At the DD-r²SCANH with spin-orbit coupling level, RaAg2SnS4 in I222 shows an excess of the least direct gap over the band gap by DD-r2SCANH of 0.57 eV.

At the r²SCANh level, Cu16Zn8Ge7RuS32 in P-4 shows a formation energy of -0.59 eV per atom.

At the r2SCAN level, HfLuN₄Ta in P2₁ shows a density of 11.71 g/cm³, an energy above competing phases of -24 meV/atom and a cohesive energy of 7.13 eV/atom.

At the r2SCAN level, LaSi₂ (lanthanum disilicide) in P4₃32 shows a volume of 22.2 Å³ per atom.

According to r²SCAN+rVV10, Hg30Be8SnTcSe40 in P1 has a formation energy of -0.33 eV per atom.

At the r²SCAN+rVV10 level, the (100) face of RuSeTe in P2₁3 shows a surface energy of 1.20 J/m².

At the r2SCAN level, Be₂Y in P6/mmm shows a volume of 16.8 Å³ per atom.

At the a learned potential, on slabs that it relaxed and DFT didn't level, AlZr₈ in I4/mmm (face: (0 0 1)) shows a mean surface energy of the equilibrium shape, from slabs that a learned potential relaxed and DFT didn't of 1.88 J/m², a share of the equilibrium shape on its main form of face, from slabs that a learned potential relaxed and DFT didn't of 34 %, a flatness of the equilibrium shape, from slabs that a learned potential relaxed and DFT didn't of 1, an elongation of the equilibrium shape, from slabs that a learned potential relaxed and DFT didn't of 1, a sphericity of the equilibrium shape, from slabs that a learned potential relaxed and DFT didn't of 0.96 and a share of the equilibrium shape on {001}, from slabs that a learned potential relaxed and DFT didn't of 10 %.

At the r²SCAN+U ΔSCF, scaled to measurement level, Li4Ca3Si2N6 in C2/m shows an estimated energy of Ce³⁺'s lowest 4f-5d absorption of 2.29 eV.

At the r²SCAN+rVV10 level, LiO₄TlZn₂ in Pmn2₁ shows a formation energy of -1.48 eV per atom.

At the r2SCAN level, HgTa₂TiW₅ in P4/nmm shows a bulk modulus of 200 GPa.

According to r²SCAN+rVV10, Al₄As₆HIn₂ in C2 has a formation energy of -0.33 eV per atom.